crystal & symmetry & system & method & remark & result \\
\hline
SrCr2C2 & I4/mmm & -1% biaxial strain in the (001) plane & PET-OMat-S (machine-learned potential) & without LO-TO splitting & highest optical phonon frequency at Γ 592 cm^-1 \\
Zr2N & P42/mnm & - & r²SCAN & - & atomic volume 16 Å^3/atom \\
trigonal MgCd7S8 & P3m1 & - & r²SCAN & - & formation energy from the elements -0.9 eV atom⁻¹ \\
monoclinic NbTiSiGe3 & C2 & - & HSE & - & calculated bandgap energy 0.0 eV \\
tetragonal NiMgS2 & P-4m2 & - & rVV10 & doubtful: the cell is unstable against strain in DFT & stiffness matrix element C11 61.75 GPa; stiffness matrix element C12 79.90 GPa; stiffness matrix element C13 14.42 GPa; stiffness matrix element C33 25.36 GPa; stiffness matrix element C44 5.34 GPa \\
trigonal ZrTi2Se6 & P-3m1 & -2.4% [1-100] uniaxial strain & r²SCAN+D3(BJ) & - & unit-cell parameter a 3.569 Å; lattice parameter c 18.29 Å; crystallographic density D_x 5.364 g cm⁻³; average nearest-neighbor distance 2.578 Å; shortest Ti–neighbor distance in the first coordination shell 2.544 Å; maximum first-shell Ti–neighbour separation r_max 2.567 Å \\
AlB3N4 & P-4m2 & +1.5% uniaxial strain along [110] & r²SCAN & - & unit-cell parameter a 2.685 Å; lattice parameter c 7.746 Å; crystallographic density D_x 3.433 g cm⁻³; average nearest-neighbor distance 1.631 Å; shortest N–neighbor distance in the first coordination shell 1.603 Å; maximum first-shell N–neighbour separation r_max 1.611 Å \\
monoclinic Pd2SiGe2 & Cm & - & HSE & - & atomic volume 17 Å^3/atom \\
TiRu2MoN4 & P3m1 & - & vdW-DF-cx & doubtful: it includes the strain energy of another functional's geometry & formation energy from the elements -0.5 eV atom⁻¹ \\
GeTe2 & P21/c & - & r²SCAN+D3(BJ) & - & lowest zone-center optical phonon frequency (negative if imaginary) 25.49 cm^-1 \\
hexagonal Hf2TiMnAl3 & P6mm & - & GGA-PBEsol & - & atomic volume 16 Å^3/atom \\
orthorhombic SiC & Imm2 & +3% (001) biaxial strain & GGA-PBEsol & - & lowest zone-center optical phonon frequency (negative if imaginary) 308.4 cm^-1 \\
monoclinic Rb2Cs2ThO4 & C2/m & - & r²SCAN+D4 & - & calculated minimum vertical band gap 2.490 eV \\
trigonal V2Mo2SSe7 & P3m1 & - & rVV10 & - & near-Fermi-level density of states (DOS, window half-width ≈ 0.4 eV) 0.246 states/eV per atom; spin polarization near the Fermi level -31.73 %; VRH shear modulus G 26.49 GPa; VRH-averaged elastic modulus E 66.93 GPa; stiffness matrix element C11 149.3 GPa; stiffness matrix element C12 44.28 GPa \\
AlB2-type ZrB2 & - & [0001]–[1-100] shear strain: +1.5% & GGA-PBEsol & - & lowest zone-center optical phonon frequency (negative if imaginary) 452.9 cm^-1; EPC constant λ 0.114; average distance an electron travels between collisions at 300 K 50.29 nm \\
orthorhombic Eu2Cu2In & Immm & - & r²SCAN & - & polycrystalline longitudinal sound velocity 3.228 km/s; isotropic aggregate V_S 1.715 km/s; Debye temperature from elastic wave velocities 199.5 K \\